DFT results

Compound	Symmetry	System	Theory	Remark	Result
C$_2$As$_2$F$_{12}$N$_2$Te$_4$	P2$_1$/c, #14	at 2 GPa	DFT (LDA)	doubtful	hole eff. mass (directional harmonic avg.) 2.614 m_0
Ni$_6$FeZr	P4/mmm, #123	-	MACE-MPA-0 (machine-learned potential)	-	formation energy -0.21 eV atom⁻¹
In$_2$RuZr$_6$	P-62m, #189	-	HSEsol	-	D(E) averaged from about 0.2 eV below to about 0.2 eV above E$_F$ 0.887 states/eV per atom; polycrystalline shear modulus in the Voigt-Reuss-Hill approximation 44.96 GPa; isotropic Young's modulus in the Voigt–Reuss–Hill (VRH) scheme 119.0 GPa; c$_{11}$ 169.2 GPa; c$_{12}$ 100.5 GPa; c$_{13}$ 73.75 GPa
GaBAs2	P-4m2	-	MACE-MPA-0 (machine-learned potential)	-	K$_0$ 80 GPa
NbC	Immm	on the lattice of NbB	HISS	-	D(E) averaged from about 0.4 eV below to about 0.4 eV above E$_F$ 0.295 states/eV per atom
InSe (indium monoselenide)	-	freestanding sheet	DFT (LDA)	-	ionization potential 6.21 eV
Sn$_2$CuNi$_4$Sb	I4/mmm, #139	-	PET-OMat-S (machine-learned potential)	-	frequency of the lowest Γ-point optical mode (negative values denote imaginary frequencies) -109.3 1/cm
palmierite-type Nb$_2$Ba$_3$O$_8$	-	at 3 GPa	DFT-HSE06	-	relative change in volume ΔV/V$_0$ -3.990 %
LiLuCl4	I41/a	-	DFT-HSE06	-	theoretical energy gap 6.24 eV
VS2	P42/mnm	-	DFT-r2SCAN	-	D(E) averaged from about 0.2 eV below to about 0.2 eV above E$_F$ 0.827 states/eV per atom
WRe4Al	F-43m	-	DFT-PBEsol	without LO-TO splitting	highest-frequency Γ mode without LO–TO splitting 300 1/cm
Ni$_2$PtCo$_3$W$_2$	Pmm2, #25	uniaxial strain ε = -1.5% along [001]	DFT-HSE06	-	theoretical energy gap 0.00 eV
Hg$_3$BeTe$_4$	P-4m2, #115	-	DFT-r2SCAN	-	V/N 32.0 Å³ per atom
GaHg$_2$LiSe$_4$	I-4, #82	-	PET-OMat-S+D3(BJ) (machine-learned potential)	-	V/N 25.8 Å³ per atom
RuCoNi2Si8	R-3m	at 12 GPa	GFN1-xTB (tight binding)	-	V/N 13.7 Å³ per atom
PtMo$_2$ReTe$_8$	P2/m, #10	-	rev-vdW-DF2+SOC	-	D(E) averaged from about 0.4 eV below to about 0.4 eV above E$_F$ 0.783 states/eV per atom